With DFT (r2SCAN), we obtain for an O vacancy with added H near the interface of orthorhombic Hf0.5Zr0.5O2(100) on amorphous SiO2 (offset 0.3 Å from interface no. 1 toward the interior of the orthorhombic Hf0.5Zr0.5O2) (remark: one site in one model; a metastable level in HSE06; includes a wider rearrangement of the stack; the same calculation in HSE06 missed its lab check) a CTL (0/-1) relative to the o-Hf0.5Zr0.5O2 VBM of 2.69 eV.